Computed values

Task: estimate the DFT-r2SCAN result for TiMo₃C₂N₂ in P-3m1, #164.
Answer: density of electronic states g(E) within roughly 0.4 eV on either side of the Fermi level 0.361 states/eV per atom

Q: What does DFT-PBE give for neutral Si_C in Si₂CGe in P-4m2, #115 (32 atoms per supercell)?
A: The density of electronic states g(E) within roughly 0.4 eV on either side of the Fermi level is 0.152 states/eV per atom.

Task: estimate the DFT-r2SCAN result for neutral V_Te in 1T-PdTe₂ (27 atoms per supercell).
Answer: density of electronic states g(E) within roughly 0.4 eV on either side of the Fermi level 0.487 states/eV per atom

Task: estimate the DFT-PBE result for Ge_Ga (next to 4 N) in Ga₂AlN₂P in P3m1, #156 (with 6.25% germanium).
Answer: density of electronic states g(E) within roughly 0.4 eV on either side of the Fermi level 0.085 states/eV per atom

Task: estimate the DFT-r2SCAN result for Ge_Sn in Cu₃Sn₄O₁₂ in Im-3, #204 (with 12.5% germanium).
Answer: density of electronic states g(E) within roughly 0.4 eV on either side of the Fermi level 0.229 states/eV per atom, spin polarization P close to the Fermi level 88.60 %, net spin magnetisation per cell 2 Bohr magnetons and largest local spin magnetic moment μ_spin 0.227 Bohr magnetons

Q: What does DFT-PBEsol give for neutral V_Co in fcc Co (27 atoms per supercell)?
A: The density of electronic states g(E) within roughly 0.4 eV on either side of the Fermi level is 1.164 states/eV per atom, the spin polarization P close to the Fermi level is -61.55 %, the net spin magnetisation per cell is 42.07 Bohr magnetons and the largest local spin magnetic moment μ_spin is 1.666 Bohr magnetons.

Task: estimate the DFT-PBEsol result for C_N (site 4 of 4) in TaMoN₂ in P3m1, #156 (with 25% carbon).
Answer: density of electronic states g(E) within roughly 0.4 eV on either side of the Fermi level 0.346 states/eV per atom

Task: estimate the DFT-PBEsol result for Li substituting for Ag in CoAgAl in P3m1 (1 in 9).
Answer: density of electronic states g(E) within roughly 0.4 eV on either side of the Fermi level 0.763 states/eV per atom, spin polarization P close to the Fermi level -40.26 %, net spin magnetisation per cell 8.819 Bohr magnetons and largest local spin magnetic moment μ_spin 1.059 Bohr magnetons